{"compound": "amorphous oxide of Ga and Zn in the atomic ratio 1:5", "system": "O atom (neighbours Ga at 1.85 Å (which has 4 O), Zn at 1.91 Å (3 O), Zn at 1.99 Å (4 O); 3.46 Å from the defect) at an O vacancy holding one H (charge 0; as H on metal; the missing O was bonded to 4 Zn; nearest metals Zn at 1.9 Å, Zn at 1.9 Å, Zn at 2.2 Å, Zn at 2.7 Å and Zn at 2.9 Å)", "method": "HSE06 on r2SCAN geometries", "remark": "not checked against measurements; a learned potential made the glass; it may ionize in a larger cell; this form is never the stable one in HSE06", "¹⁷O isotropic hyperfine coupling constant [MHz]": -85.0, "principal ¹⁷O HFCC (smallest in magnitude) [MHz]": -70.0, "¹⁷O hyperfine principal value (intermediate in magnitude) [MHz]": -70.0, "¹⁷O hyperfine principal value (largest in magnitude) [MHz]": -115}
{"compound": "amorphous oxide with a metal composition of In:Ga:Zn = 3:1:1", "system": "O atom (neighbours In at 2.15 Å (which has 6 O), In at 2.15 Å (5 O), In at 2.21 Å (6 O), In at 2.38 Å (4 O); 3.65 Å from the defect) at an O vacancy holding one H (charge 0; as H on metal; the missing O was bonded to 2 In and 2 Zn; nearest metals Zn at 1.9 Å, In at 2.3 Å, In at 2.3 Å, Zn at 2.5 Å and Zn at 3.1 Å)", "method": "DFT (r2SCAN)", "remark": "not checked against measurements; a learned potential made the glass; it may ionize in a larger cell; this form is never the stable one in HSE06", "¹⁷O isotropic hyperfine coupling constant [MHz]": -48.6, "principal ¹⁷O HFCC (smallest in magnitude) [MHz]": -43.8, "¹⁷O hyperfine principal value (intermediate in magnitude) [MHz]": -43.8, "¹⁷O hyperfine principal value (largest in magnitude) [MHz]": -58.3}
{"compound": "amorphous oxide of In and Ga in the atomic ratio 1:2", "system": "O atom (neighbours Ga at 1.79 Å (which has 4 O), In at 2.06 Å (4 O), In at 2.19 Å (6 O); 2.96 Å from the defect) at an O vacancy (charge +1; the missing O was bonded to 1 In and 2 Ga; nearest metals Ga at 2.0 Å, In at 2.0 Å, Ga at 2.5 Å, Ga at 3.0 Å and Ga at 3.4 Å)", "method": "HSE06 on r2SCAN geometries", "remark": "not checked against measurements; a learned potential made the glass; this form is never the stable one in HSE06", "¹⁷O isotropic hyperfine coupling constant [MHz]": -64.3, "principal ¹⁷O HFCC (smallest in magnitude) [MHz]": -54.4, "¹⁷O hyperfine principal value (intermediate in magnitude) [MHz]": -54.7, "¹⁷O hyperfine principal value (largest in magnitude) [MHz]": -83.7}
{"compound": "amorphous In-Ga-Zn oxide (In:Ga:Zn = 1:2:1)", "system": "O atom (neighbours Ga at 1.87 Å (which has 5 O), Zn at 1.91 Å (5 O), In at 2.15 Å (4 O); 2.62 Å from the defect) at an O vacancy holding one H (charge 0; as H on metal; the missing O was bonded to 2 In and 1 Ga; nearest metals Ga at 2.0 Å, In at 2.1 Å, In at 2.2 Å, In at 3.2 Å and Zn at 3.3 Å)", "method": "LAK on r2SCAN geometries", "remark": "not checked against measurements; a learned potential made the glass; it may ionize in a larger cell; this form is never the stable one in HSE06", "¹⁷O isotropic hyperfine coupling constant [MHz]": -24.8, "principal ¹⁷O HFCC (smallest in magnitude) [MHz]": -20.1, "¹⁷O hyperfine principal value (intermediate in magnitude) [MHz]": -20.3, "¹⁷O hyperfine principal value (largest in magnitude) [MHz]": -34.1}
{"compound": "amorphous Ga2O3 (a-Ga2O3)", "system": "O atom (neighbours Ga at 1.79 Å (which has 4 O), Ga at 1.87 Å (5 O), Ga at 2.02 Å (4 O); 2.72 Å from the defect) at an O vacancy holding one H (charge 0; as H on metal; the missing O was bonded to 3 Ga; nearest metals Ga at 1.5 Å, Ga at 1.7 Å, Ga at 2.7 Å, Ga at 2.8 Å and Ga at 3.4 Å)", "method": "HSE06 on r2SCAN geometries", "remark": "not checked against measurements; a learned potential made the glass; this form is never the stable one in HSE06", "¹⁷O isotropic hyperfine coupling constant [MHz]": -49.6, "principal ¹⁷O HFCC (smallest in magnitude) [MHz]": -40.2, "¹⁷O hyperfine principal value (intermediate in magnitude) [MHz]": -40.3, "¹⁷O hyperfine principal value (largest in magnitude) [MHz]": -68.3}
{"compound": "amorphous oxide of In and Zn in the atomic ratio 2:1", "system": "O atom (neighbours In at 2.07 Å (which has 3 O), Zn at 2.20 Å (4 O), In at 2.21 Å (6 O), In at 2.21 Å (6 O); 3.89 Å from the defect) at an O vacancy holding one H (charge 0; as H on metal; the missing O was bonded to 3 In; nearest metals In at 2.1 Å, In at 2.2 Å, In at 2.8 Å, In at 2.9 Å and In at 3.5 Å)", "method": "DFT (r2SCAN)", "remark": "not checked against measurements; a learned potential made the glass; the structure isn't a minimum in HSE06; this form is never the stable one in HSE06", "¹⁷O isotropic hyperfine coupling constant [MHz]": -44.4, "principal ¹⁷O HFCC (smallest in magnitude) [MHz]": -29.1, "¹⁷O hyperfine principal value (intermediate in magnitude) [MHz]": -29.5, "¹⁷O hyperfine principal value (largest in magnitude) [MHz]": -74.7}
{"compound": "amorphous oxide of In and Ga in the atomic ratio 2:1", "system": "O atom (neighbours Ga at 1.82 Å (which has 4 O), In at 2.09 Å (6 O), In at 2.16 Å (4 O); 3.12 Å from the defect) at an O vacancy (charge +1; the missing O was bonded to 2 In and 1 Ga; nearest metals In at 2.0 Å, Ga at 2.0 Å, In at 2.0 Å, In at 3.5 Å and In at 3.9 Å)", "method": "HSE06 on r2SCAN geometries", "remark": "not checked against measurements; a learned potential made the glass; the structure isn't a minimum in HSE06; it may ionize in a larger cell; this form is never the stable one in HSE06", "¹⁷O isotropic hyperfine coupling constant [MHz]": -74.9, "principal ¹⁷O HFCC (smallest in magnitude) [MHz]": -66.1, "¹⁷O hyperfine principal value (intermediate in magnitude) [MHz]": -66.5, "¹⁷O hyperfine principal value (largest in magnitude) [MHz]": -92.1}
{"compound": "amorphous In-Zn oxide (In:Zn = 1:5)", "system": "O atom (neighbours Zn at 1.98 Å (which has 4 O), Zn at 2.02 Å (4 O), Zn at 2.02 Å (4 O), In at 2.13 Å (4 O); 4.78 Å from the defect) at an O vacancy holding one H (charge 0; as H on metal; the missing O was bonded to 1 In and 3 Zn; nearest metals Zn at 1.9 Å, Zn at 2.2 Å, Zn at 2.2 Å, In at 2.7 Å and Zn at 3.1 Å)", "method": "HSE06 on r2SCAN geometries", "remark": "not checked against measurements; a learned potential made the glass; it may ionize in a larger cell; this form is never the stable one in HSE06", "¹⁷O isotropic hyperfine coupling constant [MHz]": -41.6, "principal ¹⁷O HFCC (smallest in magnitude) [MHz]": -32.1, "¹⁷O hyperfine principal value (intermediate in magnitude) [MHz]": -32.3, "¹⁷O hyperfine principal value (largest in magnitude) [MHz]": -60.4}